DFT results

CsPbI$_{2}$Br (Pmmm) (starting from the P21/m structure) was studied in SCAN (remark: doubtful: it includes the strain energy of another functional's geometry), where its structural energy difference relative to the Pmmm form equals -0.04 meV atom⁻¹. MnCo3 (Pm-3m) was studied in LDA (remark: not the ground state; doubtful: it includes the strain energy of another functional's geometry), where its structural energy difference relative to the Pmmm form equals 2.68 meV atom⁻¹. Within PBEsol, RbPbI$_{2}$Br (P4/mmm) (remark: doubtful) is found to have a structural energy difference relative to the Pmmm form of -4.95 meV atom⁻¹. Within SevenNet-0 (machine-learned potential), 2H Cu$_{3}$Al martensite is found to have a structural energy difference relative to the Pmmm form of -36.75 meV atom⁻¹.